2H-tin disulfide (+4.5% shear deformation between [11-20] and [1-100]) was studied in r2SCAN+D3(BJ), where its strain energy per atom equals 7.308 meV/atom and its shear stress equals 2.263 GPa. Within rigid-ion Morse (force field), Li2O (lithium oxide) (space group Pnma, no. 62) (+0.8% uniaxial strain parallel to [100]) is found to have a strain energy per atom of 0.250 meV/atom and an applied uniaxial stress (σ > 0 for tension) of 1.277 GPa.